[an optimally tuned hybrid (PBE-based)] Nb7ReB8O32 (I-42m): tuned fraction of short-range exact exchange = 15.2 %, quadratic spread of the Wannier function used to tune the functional = 4.95 Å²
[an optimally tuned hybrid (PBE-based)] herzenbergite (tin monosulfide): tuned fraction of short-range exact exchange = 20.9 %, quadratic spread of the Wannier function used to tune the functional = 2.69 Å²